1. Nb3PSe3 (space group P63/m): r²SCAN C11 141 GPa, C12 39.8 GPa, C13 61.0 GPa, C33 163 GPa, C44 69.6 GPa
2. Y4Ge2N (space group I4/mmm, no. 139): r²SCAN C11 189 GPa, C12 29.3 GPa, C13 51.1 GPa, C33 158 GPa, C44 40.9 GPa, C66 56.0 GPa
3. Ba7Fe6S14 (space group C2/c, no. 15): r2SCAN+rVV10 C46 -5.5 GPa
4. C14H8CuN6O2 (space group P-1): r2SCAN+rVV10 C24 1.9 GPa, C25 -0.4 GPa, C26 -8.6 GPa, C34 -0.3 GPa, C35 -5.2 GPa, C36 0.3 GPa